{"compound": "CCl2F3I", "space_group": "Cmce", "method": "HSE06+D3", "remark": "doubtful", "electron effective mass [m0]": 2.89}
{"compound": "monoclinic F₄SbTl", "space_group": "C2", "method": "HSE06", "electron effective mass [m0]": 0.89}